Ca<sub>5</sub>S<sub>4</sub>Br<sub>2</sub> [P-3m1]; HSE06; theoretical least direct gap 4.45 eV
Rb<sub>2</sub>Mn<sub>4</sub>O<sub>3</sub>F<sub>9</sub> [R3]; r2SCAN+U; density 3.84 g/cm³; energy above competing phases 47 meV/atom
IrTeI [P3m1]; r2SCAN+D4; density 8.77 g/cm³; energy above competing phases 57 meV/atom
Lu<sub>3</sub>TaO<sub>4</sub>N<sub>2</sub> [P1]; HSE06; theoretical least direct gap 4.32 eV; density 9.77 g/cm³